Computed values

r2SCAN meta-GGA predicts that monoclinic Sb$_{2}$Ga$_{2}$S$_{5}$Se in #5 (remark: doubtful) has an electron effective mass m* of 0.62 mₑ.